Calculated properties

1. NH<sub>3</sub> on Me-amd-precovered Ru(0001) (3.1 Me-amd/nm²), 1.59 nm² cell, Me-amd: N,N'-dimethylacetamidinate: optB88-vdW//rev-vdW-DF2 (remark: the same calculation in rev-vdW-DF2 missed its lab check on clean surfaces) adsorption energy E<sub>ads</sub> (negative = bound) -0.52 eV